Measurements on TcF6 (Im-3m) find a density of 3.02 g/cm³. When orthorhombic TcF6 (Pnma) is calculated with r2SCAN+rVV10, the energy above the convex hull is 0.0 meV per atom, the cohesive energy E_c is 3.89 eV/atom and the volumetric mass density is 3.84 g/cm3. We ran DFT (r2SCAN) on Y4Se3S (Cmmm) and found that its NN Y–S separation is 2.71 Å and its NN Y–Se separation is 2.86 Å. When monoclinic MoLa2N4 (P21/c) is calculated with r2SCAN shifted to the HSE06 gap, the absorption threshold for vertical transitions at α = 1 μm⁻¹ is 2.87 eV, the theoretical onset energy in excess of the band gap E_g is 0.09 eV, the absorption threshold for vertical transitions at α = 10 μm⁻¹ is 3.37 eV, the 589 nm absorption coefficient due to k-conserving transitions is 0.00 per μm and the photovoltaic efficiency limit of a 0.5 μm film from direct optical transitions is 6.1 %. We ran r2SCAN+U on Cu2InIrO6 (C2/c) and found that its average Bader charge of Cu is 1.08 e, its average Bader charge of In is 1.94 e, its average Bader charge of Ir is 2.11 e and its average Bader charge of O is -1.04 e.